Calculated properties

BaLuAuTe3 (space group Cmcm) by SevenNet-l3i5 (machine-learned potential) => volume 32.5 Å3/atom
Ni6Cu3Sn2Sb (space group P-3m1) by PET-OMat-S (machine-learned potential) => volume 13.3 Å3/atom